Within DFT-r2SCAN, NbTc2Al in Fm-3m is found to have an average volume per atom of 15.0 Å³/atom. LiNiCl$_3$ in Fddd, no. 70 was studied in r²SCAN+U, where its average volume per atom equals 19.1 Å³/atom. B$_3$O$_4$NH$_2$ in P1, no. 1 was studied in DFT-HSE06, where its average volume per atom equals 6.2 Å³/atom. NaTa$_3$BS$_4$ in Pm, no. 6 was studied in DFT-r2SCAN, where its average volume per atom equals 18.4 Å³/atom. RbP2ON3 in P21 was studied in r²SCAN+rVV10, where its average volume per atom equals 14.5 Å³/atom. Cs$_2$SrAuBi in P4/nmm, no. 129 was studied in DFT-PBE, where its average volume per atom equals 48.3 Å³/atom. Within DFT-r2SCAN, KCrH$_3$ in Pm-3m, no. 221 is found to have an average volume per atom of 11.7 Å³/atom. Fe2OF4 in I4/mmm was studied in r²SCAN+U, where its average volume per atom equals 18.2 Å³/atom.